Simulation summary

Calculations on a substitutional boron impurity at the aluminum site complexed with a native nitrogen interstitial (B$_{\mathrm{Al}}$–N$_{\mathrm{i}}$) in wurtzite AlN (charge -1, atom: Al with 5 N at 1.85 to 2.16 Å, 2.2 Å from the defect) with r²SCAN ΔSCF (remark: such values missed their lab check, which had only other elements) yield an Al 2p core-level shift (CLS) referenced to the ideal bulk crystal of -0.62 eV, an Al 2p BE shift due to initial-state effects, relative to the perfect lattice of -0.60 eV and a final-state contribution to the Al 2p core-level shift relative to the perfect crystal of -0.02 eV.

Calculations on a substitutional carbon impurity at the aluminum site complexed with a native oxygen interstitial (C$_{\mathrm{Al}}$–O$_{\mathrm{i}}$) in alpha-Al$_2$O$_3$ (charge +1, atom: Al with 5 O at 1.81 to 1.94 Å, 3.8 Å from the defect) with PBEsol ΔSCF on r²SCAN geometries (remark: such values missed their lab check, which had only other elements) yield an Al 2p core-level shift (CLS) referenced to the ideal bulk crystal of 0.78 eV.

With r²SCAN ΔSCF, we obtain for Si on Al's site in rhombohedral LaAlO3 (R-3c) (charge +1, atom: Al with 6 O at 1.89 to 2.00 Å, 3.8 Å from the defect) (remark: such values missed their lab check, which had only other elements) an Al 2p core-level shift (CLS) referenced to the ideal bulk crystal of 0.26 eV, an Al 2p BE shift due to initial-state effects, relative to the perfect lattice of 0.25 eV and a final-state contribution to the Al 2p core-level shift relative to the perfect crystal of 0.01 eV.

With HSE06 ΔSCF, we obtain for an Al atom (bonded to 3 O at 1.73 to 1.87 Å and 1 Al at 2.58 Å; 1.2 Å from the defect's centre; 3.8 Å into the amorphous Al2O3 from the interface) at an O vacancy (charge 0; 4.4 Å into the amorphous Al2O3 from the interface) in a stack of Al$_2$O$_3$ on SiO$_2$ (both amorphous) (remark: atoms' shifts narrowly missed their lab check; one small model of the interface; includes a wider rearrangement of the stack; atoms move off their sites; the frozen core made Al's shifts 12% off in test molecules) a ΔBE(Al 2p) vs. the interior mean of defect-free amorphous Al$_2$O$_3$ of -1.01 eV.

With r²SCAN ΔSCF on HSE06 geometries, we obtain for an Al atom (bonded to 3 N at 1.81 to 1.82 Å; 2.4 Å from the defect's centre; 5.9 Å into the Al0.25Ga0.75N from the interface at the Ga face (0001) of Al0.25Ga0.75N) at an N vacancy (charge +3; 6.1 Å into the Al0.25Ga0.75N from the interface at the N face (000-1) of Al0.25Ga0.75N) in a stack of Al$_2$O$_3$/Al$_{0.25}$Ga$_{0.75}$N(0001) (remark: atoms' shifts narrowly missed their lab check; one small model of the interface; the glass has partly ordered; the frozen core made Al's shifts 12% off in test molecules) a ΔE$_B$(Al 2p) with respect to the mean E$_B$ inside the Al$_{0.25}$Ga$_{0.75}$N without the defect of 1.77 eV.